- amorphous InGaZnO4 of low density (5.53 g/cm³), O atom (neighbours Zn at 1.88 Å (which has 3 O), Ga at 1.89 Å (4 O), Zn at 2.07 Å (4 O), Zn at 2.09 Å (4 O); 2.21 Å from the defect) at an O vacancy (charge +2; the missing O was bonded to 2 Ga and 3 Zn; nearest metals Zn at 2.1 Å, Ga at 2.2 Å, Zn at 2.4 Å, Zn at 2.4 Å and Ga at 2.8 Å): LAK on r²SCAN geometries (remark: such values missed their lab check; a learned potential made the glass; includes a lasting rearrangement of the glass) ¹⁷O quadrupole coupling C_Q (eQV_zz/h) 1.73 MHz, quadrupolar asymmetry parameter η_Q 0.76